Simulation summary

the gas-phase protolysis MoO2Br2 + CH3CH(CH3)OH → MoO2(CH3CH(CH3)O)Br + HBr was studied in PBE0-D3(BJ)//ωB97X-D3(BJ) (remark: the same calculation in ωB97M-V missed its lab check on transition metals' reaction enthalpies), where its molar reaction enthalpy ΔrH at T = 298 K equals 3.4 kJ mol⁻¹. the SiHCH₃/Ni(111) adsorption system was studied in rev-vdW-DF2, where its net adsorbate charge (Bader partitioning of the electron density) equals 0.50 e, its work function shift on adsorption at 1 adsorbate per 0.85 nm² equals -0.79 eV and its harmonic ν_max of the adsorbate equals 3036 cm⁻¹. The reaction Ga* + 3 F* + Hhfac(g) → Ga vacancy + GaF2(hfac)(g) + HF(g) at a top Ga atom (originally bonded to 3 F and 2 O) on fluorinated β-Ga₂O₃(010) with 11.6×10¹⁴ F/cm² (simulation cell with a 1.37 nm² cross-section parallel to the surface) was studied in RPBE//r²SCAN+rVV10 (remark: r2SCAN+rVV10 missed its lab check on which materials etch; the surface is metastable, as it has a lower form), where its ΔE_rxn per atom removed (overall reaction) equals 1.71 eV. Within RPBE//r²SCAN+rVV10, the reaction H* + H* → H2(g) (recombinative desorption) at neighbouring atoms of two dimers in one row (Ge-H and Ge-H) on otherwise clean 2×1-reconstructed Ge(001) under an in-plane strain of −3.0% (cell cross-section 2.41 nm² parallel to the surface) (remark: not checked against measurements; a state with two lone dangling bonds may have a lower, spin-polarized form; includes a rearrangement after desorption) is found to have a desorption energy of the gaseous product of -0.24 eV. cyclo[CH2CH2CH2CH2CH2] adsorbed on Al-terminated γ-TiAl(110) was studied in r²SCAN+rVV10//rev-vdW-DF2 (remark: the same calculation in rev-vdW-DF2 missed its lab check on binding energies; the slab's lower magnetic state isn't used), where its Gibbs adsorption energy within the harmonic approximation at 200 °C and 10 Pa equals 0.78 eV, its Gibbs adsorption energy within the harmonic approximation at 300 °C and 10 Pa equals 1.00 eV and its Gibbs adsorption energy within the harmonic approximation at 400 °C and 10 Pa equals 1.22 eV. an MFM capacitor at V = 0 (film: Pca21 Hf₀.₅Zr₀.₅O₂ (001), both electrodes: Mo (110)) (8 cation planes thick, ordered alloy, bcc Mo strained to fit the film, abrupt single-domain model, polarization counted from cubic fluorite, with Ta in place of all the outermost cations and 1/2 O added for each outermost cation at its top interface, polarized away from the top interface) was studied in HSE06 band edges on the r²SCAN+rVV10 line-up (remark: this method missed its lab check), where its electron SBH at the interface on the tail side of the polarization vector equals 2.45 eV, its φBn at the interface where P points from the film into the electrode equals 1.90 eV, its p-type Schottky barrier with polarisation pointing away from the interface equals 3.33 eV and its p-type SBH (polarization into the interface) equals 3.89 eV. the reaction Ru(acac)2(CO)2* → Ru(acac)2(CO)* + CO* on Al-terminated RuAl(100) (acac: acetylacetonate) was studied in RPBE//rev-vdW-DF2 (remark: this method puts whole depositions too far uphill), where its ΔEr (each adsorbed species calculated separately) equals -1.23 eV. the gas-phase dissociative electron attachment e⁻ + Zr(NH2)(NMe2)2 → Zr(NH2)(NMe2) + NMe2⁻ was studied in PBE0-D3(BJ)//ωB97X-D3(BJ) (remark: not checked against measurements; a ground state's spin is unsure), where its 0 K thermochemical threshold energy equals 3.51 eV. Within HISS, a Si dangling bond (backed by three Si, a model of the Pb1 centre) near the interface of SiO2 on Si(001) (0.6 Å into the Si from interface 2, total charge 0, reaction: Si-H + NH3 → Si-NH2 + H2) (remark: one path at one site in one model; an end point may not be fully relaxed; the path dips below its start; not checked against measurements) is found to have an E_rel of the initial state (ref. charge-neutral passivated site alone and free NH₃) of 1.11 eV. Within DFT-PBEsol, Si_Ru substitutional defect at the coincidence-site interface of RuAl(110) and TiN(111) with N termination of TiN (1 solute per 1.64 nm², 13:21 surface unit cell match, twist angle 11.3°, TiN strain 1.7% and -1.2%) (remark: the same calculation in r2SCAN missed its lab check; an idealized interface, with no sites tried inside the TiN) is found to have a Rice-Wang change in work of separation per solute atom, solute on the RuAl fracture surface (negative if embrittling) of -0.18 eV. Within r²SCAN+rVV10 with HSE06 band edges, W-site Ba in 2H-tungsten(IV) selenide in P6₃/mmc (remark: not converged with the cell's size; a charge may not be stable) is found to have a (+1/0) thermodynamic transition level above the valence band edge of 0.04 eV and a (+1/0) thermodynamic transition level below the conduction band edge of 1.46 eV. Within DFT-r2SCAN, a Zn atom (bonded to 4 O; 3.14 Å from the defect) at interstitial H (charge -1; as a hydroxyl; nearest metals Zn at 2.5 Å, Ga at 2.7 Å, Zn at 2.7 Å, In at 2.8 Å and Zn at 2.8 Å) in amorphous InGaZnO4 (remark: such values missed their lab check; a learned potential made the glass; metals trap two of the electrons, and in HSE06 such forms are almost never as stable as charge +1; includes a lasting rearrangement of the glass) is found to have a ⁶⁷Zn quadrupolar coupling constant C_Q of 19.4 MHz and an EFG tensor asymmetry of 0.45. An isolated 4 nm thick (111) slab of iridium in Fm3̄m (thickness of 18 atomic planes) was studied in RPBE on rescaled r²SCAN geometries (remark: not checked against measurements), where its energy per atom relative to the bulk crystal at 0 K equals 0.095 eV/atom and its effective surface energy γ_eff at 0 K (excess energy per nominal area) equals 2.09 J/m2. Lu-doped monoclinic ZrO₂ (P21/c) with Lu on 6.25% of cation sites and charge-compensating vacancies on 1.56% of O sites (zero external stress, random alloy modelled by one Zr₃₀Lu₂O₆₃ SQS) was studied in DFT (LDA) (remark: not checked against measurements), where its relative energy with respect to the ferroelectric Pca2_1 phase equals -34.4 meV per formula unit. The reaction Si-N + H2 → Si-H + H-N of one molecule with one Si-N bond in amorphous SiBCN with 8% H (modelled as Si28B24N54C8H10) (at one 1.9 Å bond picked for a low product, with the attacked Si bonded to 3 N and 1 C, and the leaving N to 1 B and 2 Si at angles of 103° and 154° to the bond) was studied in r²SCAN+rVV10 (remark: this method missed its lab check on reaction energies; the glass is a bond-switching model; other bonds change too; this glass's gap and easiest reactions may be those of defects), where its ΔG_rxn (25 °C, each gas at 1 bar) equals -1.12 eV, its ΔG_rxn (400 °C, each gas at 1 bar) equals -0.60 eV and its ΔG_rxn (900 °C, each gas at 1 bar) equals 0.11 eV. The reaction RuCp2 → C10H9Ru* + H* (by C-H scission; RuCp2 = bis(cyclopentadienyl)ruthenium) on TiN(111) with a full monolayer of O at the next-layer N lattice sites and 1/3 ML H bonded to O (cell footprint 0.93 nm²) was studied in r²SCAN+rVV10 (remark: a structure isn't fully relaxed), where its Bader charge on the reacting C atom in the transition state equals 0.52 e and its Bader charge on the reacting H atom in the transition state equals 0.05 e. Within harmonic transition-state theory on optB88-vdW//rev-vdW-DF2, the dissociation step *CHCHCHCH → *CHCHCH + *CH on the Al-terminated (001) facet of theta-phase CuAl₂ (remark: the same calculation in rev-vdW-DF2 missed its lab check on barriers) is found to have a log10(k1/s⁻¹), forward step, T = 200 °C of 2.1, a log10(k1/s⁻¹), forward step, T = 300 °C of 4.1, a log10(k1/s⁻¹), forward step, T = 400 °C of 5.5 and a log10 of the site-normalized backward rate constant in s⁻¹ at unit coverages, 300 °C of -3.2. Within LAK on r²SCAN geometries, an O atom (neighbours Zn at 1.99 Å (which has 3 O), In at 2.16 Å (5 O), Zn at 2.16 Å (4 O), In at 2.39 Å (6 O); 2.31 Å from the defect) at an O vacancy holding two H (charge +1; as two H on metals; the missing O was bonded to 2 In and 2 Zn; nearest metals Zn at 2.0 Å, In at 2.0 Å, Zn at 2.2 Å, In at 2.9 Å and Ga at 3.0 Å) in In-Ga-Zn oxide (amorphous, 1:1:4 metal atomic ratio) (remark: a learned potential made the glass; the structure isn't a minimum in HSE06; this form is never the stable one in HSE06) is found to have a s-orbital spin population in the atom's PAW sphere of 0.008 electrons and a p-orbital spin population in the atom's PAW sphere of 0.160 electrons. Within ωB97X-D3(BJ), gaseous TiF2(NMe2)⁺ (singlet, cation of: (dimethylamido)difluorotitanium) is found to have a Ti(center)–F(ligand) distance of 1.733 Å, a R_Ti–N of 1.786 Å, a ∠F–Ti–F of 129 ° and a fluorine–titanium–nitrogen angle of 116 °. A vacancy of N in wurtzite AlN in P63mc (net spin 0 μB at charge +3 and 1 μB at charge +2) was studied in DD-r²SCAN, where its ΔQ in the one-dimensional configuration coordinate diagram (+3/+2) equals 2.41 amu^½ Å and its largest atom displacement on changing charge state, +3/+2 equals 0.24 Å. Within HSE06 ΔSCF on r²SCAN+rVV10 geometries, a C atom (in C11H24N3Zr; bonded to 3 H and N; C-N 1.47 Å; one of 4 alike) of reacted ZrCp(NMe2)3 (turned into C11H24N3Zr (with H from the slab, on O)) on (OH + H)/Si(100)-(2×1) (one pair per dimer, all OH on one side of the row) (coverage = 0.85/nm2) (remark: not checked against measurements; other products may be lower) is found to have a ΔBE(C 1s) relative to C bound to 3 H and N in CpZr(NMe2)3 vapor of -0.35 eV. Co on Hf's site in monoclinic HfO2 in P21/c (net spin 5 μB at charge 0 and 4 μB at charge -1) was studied in HSE06 + one-dimensional multiphonon theory (remark: the same atoms are lower as another defect; the host also self-traps holes; from an extrapolated curve; near or past the s-wave limit, so it only shows fast capture; such values missed their lab check badly, and real capture can be far faster), where its σp(T = 300 K) for direct multiphonon capture of a hole at a defect of charge -1 equals 5.2e-13 cm², its σp(T = 150 K) for direct multiphonon capture of a hole at a defect of charge -1 equals 1.1e-12 cm², its σp(T = 450 K) for direct multiphonon capture of a hole at a defect of charge -1 equals 3.2e-13 cm², its direct multiphonon hole capture coefficient at 300 K for the defect in charge state -1 equals 3.5e-06 cm³/s and its thermal activation energy of σp near 300 K, hole capture by the defect in charge state -1 equals -0.03 eV. B₂H₆ at the OH-terminated 4H-SiC(0001) surface, one OH per topmost Si (adsorbed as the whole molecule, 1.02 per square nanometre) was studied in r²SCAN+rVV10 (remark: an idealized termination), where its Bader net charge on the adsorbed molecule or its fragments equals 0.00 e and its vacuum-level change caused by the adsorbate equals 0.03 eV. Within ωB97M-V/SMD//B3LYP-D4, HF-mediated Ge–Sn bond scission in the GeSn model cluster GeF₃-SnH₃ in water (associative pathway, 3 additional explicit waters, etchant concentration 1 mol/L) (remark: this method missed its lab check; in ωB97M-V/SMD it lies below a neighboring minimum, so is no barrier from that side) is found to have a fourth transition-state free energy with respect to infinitely separated reactants (hydrogen transfer, 25 °C) of 173.6 kJ mol⁻¹ and a Gibbs free energy of TS5 (H transfer) relative to the separated reactants at 25 °C of 167.7 kJ mol⁻¹. the fragmentation of adsorbed SiHCH₃ into CH₃ and SiH adspecies on Si-terminated t-WSi₂(112) was studied in harmonic transition-state theory on optB88-vdW//rev-vdW-DF2 (remark: the same calculation in rev-vdW-DF2 missed its lab check on barriers; the surface itself rearranges), where its log10(k1/s⁻¹), forward step, T = 200 °C equals 0.4, its log10(k1/s⁻¹), forward step, T = 300 °C equals 2.5, its log10(k1/s⁻¹), forward step, T = 400 °C equals 4.0 and its log10 of the site-normalized backward rate constant in s⁻¹ at unit coverages, 300 °C equals 0.5. symmetric [12̄10] tilt GB on the (202̄3) plane in hcp Ru was studied in RPBE (remark: not checked against measurements), where its interfacial work of separation equals 4.08 J/m2. the reaction MoO2(acac)2(g) + 1/2 N2O(g) → Mo(s) + 7/2 CH3CHO(g) + 3 CO(g) + 1/2 N2(g) (acac: acetylacetonate) was studied in RPBE//rev-vdW-DF2 (remark: this method missed its lab check, putting depositions too far uphill), where its reaction energy from total electronic energies equals 3.98 eV, its thermodynamic driving force as ΔG of reaction at 200 °C, each gas at 1 bar equals -0.89 eV, its thermodynamic driving force as ΔG of reaction at 300 °C, each gas at 1 bar equals -1.80 eV and its thermodynamic driving force as ΔG of reaction at 400 °C, each gas at 1 bar equals -2.70 eV. Within ωB97M-V/SMD//B3LYP-D4, HF-induced Ge–H bond breaking in the SiGe model cluster Ge(SiH₃)F₂–H in water (associative pathway, 3 additional explicit waters, etchant concentration 1 mol/L) (remark: this method missed its lab check) is found to have an Eel(reactant complex) − Eel(separated reactants) of -29.1 kJ mol⁻¹, an electronic energy of TS1 (Ge–F bond formation and H transfer) relative to the separated reactants of -26.8 kJ mol⁻¹, a relative electronic energy of the adduct intermediate (separated reactants set to zero) of -33.8 kJ mol⁻¹, an electronic energy of transition state 2, where the germanium–hydrogen bond breaks and hydrogen is transferred, relative to infinitely separated reactants of 73.8 kJ mol⁻¹ and an electronic energy of the exit-channel complex relative to the separated-reactant asymptote of -42.6 kJ mol⁻¹. the gas-phase dissociative electron attachment e⁻ + Nb(NMe2)3 → Nb(NMe2)2⁻ + NMe2 was studied in PBE0-D3(BJ)//ωB97X-D3(BJ) (remark: not checked against measurements), where its 0 K thermochemical threshold energy equals 3.10 eV. Within rev-vdW-DF2 with HSE06 band edges, O-site B in alpha-tin(II) oxide in P4/nmm (chemical potentials referenced to the elemental phases) (remark: an unsure finite-size correction; not checked against measurements) is found to have a formation energy for EF in the middle of the band gap of 6.37 eV and a ground-state defect charge for EF − EV = Eg/2 of 2 e. Within DFT-r2SCAN, an O atom (bonded to 1 In and 2 Zn; to 2 In and 2 Zn without the defect; 3.45 Å from the defect) at an O vacancy (charge +2; the missing O was bonded to 4 In; nearest metals In at 2.3 Å, In at 2.3 Å, In at 2.3 Å, In at 2.5 Å and In at 3.3 Å) in amorphous In-Zn oxide (In:Zn = 1:1) (remark: not checked against measurements; a learned potential made the glass; the structure isn't a minimum in HSE06; includes a lasting rearrangement of the glass; without the cell's charged background, about 0.2 eV higher per unit of positive charge; with the core hole its sign may differ) is found to have a ΔEB(O 1s, initial state) with respect to the pristine-film O average of -0.33 eV and a change in the atom's initial-state O 1s binding energy on introducing the defect of -0.58 eV. Within LAK on r²SCAN geometries, SnO2 (P42/mnm) with Sb on 2.08% of the Sn sites (5.7×10²⁰ cm⁻³) (periodic array of neutral dopants, at the undoped r2SCAN lattice, no spin-orbit coupling) (remark: not checked against measurements) is found to have an εF − εc of 0.850 eV.